Computed values

I-atom loss on electron ionization of gaseous SiFI (products: SiF⁺ + I + 2 e⁻) by PBE0-D3(BJ)//ωB97X-D3(BJ) (remark: not checked against measurements) -> thermochemical threshold at 0 K 10.65 eV
gas-phase dissociative ionization e⁻ + AsH2(NEtMe) → AsH(NEtMe) + H⁺ + 2 e⁻ by CCSD(T)//ωB97X-D3(BJ) (remark: not checked against measurements) -> thermochemical threshold at 0 K 16.44 eV
gas-phase dissociative ionization e⁻ + GaH3(OMe2) → GaH3 + Me2O⁺ + 2 e⁻ by B2GP-PLYP-D3(BJ)//ωB97X-D3(BJ) (remark: not checked against measurements) -> thermochemical threshold at 0 K 10.50 eV
gas-phase dissociative ionization e⁻ + SeH(NHMe) → SeH + NHMe⁺ (rearranged) + 2 e⁻ by ωB97M-V//ωB97X-D3(BJ) (remark: not checked against measurements) -> thermochemical threshold at 0 K 8.10 eV